Simulation summary

LAK on r2SCAN geometries predicts that a Zn atom (bonded to 4 O; 2.59 Å from the defect) at interstitial H (charge +1; as a hydroxyl; nearest metals Zn at 2.3 Å, Zn at 2.4 Å, Zn at 2.4 Å, Zn at 2.6 Å and Zn at 2.7 Å) in amorphous In-Ga-Zn oxide (In:Ga:Zn = 1:1:4) (remark: such values missed their lab check; a learned potential made the glass; includes a lasting rearrangement of the glass) has a QCC C_Q for Zn-67 of 27.7 MHz.

r2SCAN predicts that a Zn atom (bonded to 5 O; 3.57 Å from the defect) at an O vacancy holding one H (charge +1; as H on metal; the missing O was bonded to 4 Zn; nearest metals Zn at 1.7 Å, Zn at 2.1 Å, Zn at 2.7 Å, Zn at 2.7 Å and Ga at 3.2 Å) in amorphous Ga-Zn oxide (Ga:Zn = 1:5) (remark: such values missed their lab check; a learned potential made the glass) has a QCC C_Q for Zn-67 of -18.2 MHz and an EFG asymmetry parameter η of 0.65.